Al3Y10Sb3 [P-62m, hexagonal] | r²SCAN | modulus of the antimony nuclear quadrupole coupling e²Qq/h: 133 MHz | highest NQR transition frequency for Sb: 39.3 MHz
Bi2PdCs6 [R-3m, rhombohedral] | r²SCAN+rVV10 | E_f: -0.40 eV atom⁻¹
HfY3Li3Se8 [R-3m, rhombohedral] | r²SCAN | effective hole mass parallel to the ab plane: 1.9 mₑ | hole effective mass along the c axis: 0.41 mₑ
BaSmFe2O5 [P4/mmm] | r²SCAN | Néel temperature excluding 4f moments: 562 K | MFA critical temperature neglecting the 4f magnetic moments: 863 K | θ_CW without 4f moments: -175 K | width of the magnon spectrum: 145 meV | maximum magnon velocity v_max: 27 km s⁻¹